Computed values

[r²SCAN] G-lanthanum disilicate (P21/c): nearest-neighbour bond length d(Si–O) = 1.61 Å, nearest-neighbour bond length d(La–O) = 2.30 Å
[r2SCAN+rVV10] β-germanium diselenide (P21/c): nearest-neighbour bond length d(Ge–Se) = 2.35 Å
[r²SCAN] Magnéli phase V9O17: nearest-neighbour bond length d(V–O) = 1.73 Å
[r2SCAN+rVV10] MgZnInCl5 (C2/c): nearest-neighbour bond length d(Zn–Cl) = 2.27 Å, nearest-neighbour bond length d(Mg–Cl) = 2.41 Å, nearest-neighbour bond length d(In–Cl) = 3.03 Å
[r2SCAN+rVV10] Ba2MgPt (R3m): nearest-neighbour bond length d(Mg–Pt) = 2.67 Å, nearest-neighbour bond length d(Ba–Pt) = 3.44 Å, nearest-neighbour bond length d(Ba–Mg) = 3.45 Å
[r2SCAN+U] orthorhombic perovskite lanthanum chromite: nearest-neighbour bond length d(Cr–O) = 1.98 Å, nearest-neighbour bond length d(La–O) = 2.42 Å
[r²SCAN] cubic zirconium pyrophosphate (Pa-3): nearest-neighbour bond length d(P–O) = 1.51 Å, nearest-neighbour bond length d(Zr–O) = 2.07 Å
[r²SCAN] 15R-silicon carbide: nearest-neighbour bond length d(Si–C) = 1.88 Å
[r²SCAN] Ca3GeN3 (R-3): nearest-neighbour bond length d(Ge–N) = 1.90 Å, nearest-neighbour bond length d(Ca–N) = 2.40 Å
[r²SCAN] IrAg2Zn3 (Cmmm): nearest-neighbour bond length d(Ir–Zn) = 2.60 Å, nearest-neighbour bond length d(Ag–Zn) = 2.65 Å
[r²SCAN] orthorhombic Y2W3O12 (Pbcn): nearest-neighbour bond length d(W–O) = 1.77 Å, nearest-neighbour bond length d(Y–O) = 2.23 Å
[r2SCAN+rVV10] BaSrCuSi (R3m): nearest-neighbour bond length d(Cu–Si) = 2.46 Å, nearest-neighbour bond length d(Sr–Cu) = 3.19 Å, nearest-neighbour bond length d(Ba–Si) = 3.32 Å